First-principles data

When RbCl2F [P4/mmm, #123] (+1% uniaxial strain along [100]) is calculated with DFT (r2SCAN), the softest optical mode frequency at q = 0 (negative if unstable) is 57.45 cm⁻¹. When BaAlGaPo4 [I222] is calculated with DFT (r2SCAN) (remark: without LO-TO splitting), the maximum zone-center phonon frequency (no LO-TO splitting) is 289 cm⁻¹. We ran DFT (r2SCAN) on BaCa2S3 [P-3m1, #164] and found that its volume per atom is 26.3 Å³ per atom. When ordered AgGaTe0.5Se1.5 [C2, #5] is calculated with DFT-PBEsol, the volume per atom is 25.6 Å³ per atom. We ran MS2 on CdGa2O4 [P-42m] (remark: doubtful: it includes the strain energy of another functional's geometry) and found that its ΔHf is -1.47 eV atom⁻¹. As measured, CdGa2O4 (Fd-3m) has a formation enthalpy of -324.1 kcal/mol (298 K). We ran rVV10 on ordered PbS0.5SeTe0.5 [P3m1, #156] and found that its volume per atom is 32.5 Å³ per atom. When GeSi3C3Sn [Amm2, #38] is calculated with HISS, the volume per atom is 13.7 Å³ per atom. When VFe3 [Pm-3m] is calculated with SCAN (remark: doubtful), the magnetic moment per atom is 1.19 μB per atom. When Zr3NbPd2 [P4/mmm] is calculated with DFT-PBEsol, the softest optical mode frequency at q = 0 (negative if unstable) is 68.70 cm⁻¹. When SnSiO4 [Cmmm] is calculated with GLLB-SC, the calculated VBM–CBM gap is 4.59 eV. When AlB2N2P [I-4m2] is calculated with DFT (r2SCAN), the softest optical mode frequency at q = 0 (negative if unstable) is 283.7 cm⁻¹, the directionally averaged lattice thermal conductivity κL at room temperature is 42.67 W/(m K), the in-plane (⊥ c) lattice thermal conductivity at room temperature is 50.78 W/(m K) and the mean κ_lat of the monoisotopic crystal at room temperature is 43.86 W/(m K). When Sc2FeCuCo4C2 [I4/mmm, #139] is calculated with rev-vdW-DF2, the calculated VBM–CBM gap is 0.00 eV. We ran AM05 on Sn3C2Si3 [P3m1] and found that its density of states within about 0.2 eV of the Fermi energy is 0.323 states/eV per atom. When Y6MoO12 [R-3, #148] (+3% uniaxial strain along [11-20]) is calculated with DFT (r2SCAN) (remark: without LO-TO splitting), the maximum zone-center phonon frequency (no LO-TO splitting) is 762 cm⁻¹. When In3AlSb3As [Cm] (-1% uniaxial strain along [100]) is calculated with DFT-PBEsol, the volume per atom is 31.3 Å³ per atom. When RbAgTe [P-6m2, #187] is calculated with DFT-PBEsol, the θD^el is 173.2 K.